{"formula": "N in the Σ19 (331)[1-10] symmetrical tilt grain boundary of fcc Cu", "case": "with 0.9 solute atoms per square nanometre", "xc": "DFT-PBEsol", "remark": "the same calculation in r2SCAN missed its lab check", "minimum segregation energy over all sites, relative to the most stable bulk Cu site (negative if bound) [eV]": -0.74}